* (201)-oriented orthorhombic PbPdTi surface (space group No. 62): DFT (PBEsol) (remark: perhaps lowered by a distortion) E_surf 1.4 J/m2
* (011)-oriented monoclinic ordered Cs2.5Rb0.5InBiAs surface (space group No. 5): r²SCAN+rVV10 (remark: may be polar) E_surf 0.3 J/m2
* NiPtO3 (space group R3c), (0001) surface: r²SCAN+U (remark: may be polar) E_surf 1.8 J/m2
* (11-21)-oriented hexagonal Be2Co surface (space group No. 189): r2SCAN meta-GGA (remark: perhaps lowered by a distortion) E_surf 2.2 J/m2